Calculated properties

amorphous In-Ga-Zn oxide (In:Ga:Zn = 3:2:1), O atom (bonded to 3 In and 1 Zn; 3.37 Å from the defect) at an O vacancy holding one H (charge +1; as H on metal; the missing O was bonded to 1 In, 1 Ga and 2 Zn; nearest metals Ga at 1.9 Å, Zn at 2.3 Å, In at 2.5 Å, Zn at 2.6 Å and Ga at 3.2 Å) by HSE06 on r2SCAN geometries (remark: such values missed their lab check; a learned potential made the glass; includes a lasting rearrangement of the glass) => quadrupole coupling C_Q of ¹⁷O -2.57 MHz
In-Zn-O in the amorphous phase (In:Zn at. ratio 5:1), O atom (bonded to 3 In and 1 Zn; 2.63 Å from the defect) at interstitial H (charge +1; as a hydroxyl; nearest metals Zn at 2.3 Å, In at 2.4 Å, In at 2.4 Å, In at 2.6 Å and In at 3.7 Å) by DFT-r2SCAN (remark: such values missed their lab check; a learned potential made the glass) => quadrupole coupling C_Q of ¹⁷O 2.78 MHz, field-gradient asymmetry η 0.70
In-Ga-O in the amorphous phase (In:Ga at. ratio 2:1), O atom (bonded to 3 In and 1 Ga; 3.25 Å from the defect) at an O vacancy (charge +2; the missing O was bonded to 3 In; nearest metals In at 1.8 Å, In at 2.1 Å, In at 2.5 Å, In at 3.3 Å and Ga at 3.3 Å) by DFT-r2SCAN (remark: such values missed their lab check; a learned potential made the glass; includes a lasting rearrangement of the glass) => quadrupole coupling C_Q of ¹⁷O -1.80 MHz, field-gradient asymmetry η 0.48
underdense amorphous InGaZnO$_{4}$ of density 5.53 g/cm³, O atom (bonded to 2 In and 1 Zn; 3.62 Å from the defect) at an O vacancy (charge 0; the missing O was bonded to 2 In and 2 Ga; nearest metals Ga at 1.8 Å, In at 1.9 Å, Ga at 2.4 Å, In at 2.6 Å and Ga at 3.4 Å) by HSE06 on r2SCAN geometries (remark: such values missed their lab check; a learned potential made the glass) => quadrupole coupling C_Q of ¹⁷O 5.67 MHz